{"formula": "Al₃₉Ga₉N₄₈ doped with germanium", "xc": "HSE (32% exact exchange)", "ΔE vs. unstrained binaries [meV per cation]": 6}
{"formula": "Al₄₄Ga₄N₄₈ doped with carbon", "xc": "HSE (32% exact exchange)", "ΔE vs. unstrained binaries [meV per cation]": 3}
{"formula": "C in strained Al₄₈N₄₈ (ε = +1%)", "xc": "HSE (32% exact exchange)", "ΔE vs. unstrained binaries [meV per cation]": -2}
{"formula": "Al₄₅In₃N₄₈ doped with oxygen", "xc": "HSE (32% exact exchange)", "ΔE vs. unstrained binaries [meV per cation]": 39}
{"formula": "Ge in strained Al₁₅Ga₃₃N₄₈ (ε = +2%)", "xc": "HSE (32% exact exchange)", "ΔE vs. unstrained binaries [meV per cation]": 12}